Simulation summary

ZrTaW2C4 (space group C2/m) (at 1.5 GPa) was studied in DFT-PBEsol, where its mean atomic volume equals 11 A^3/atom.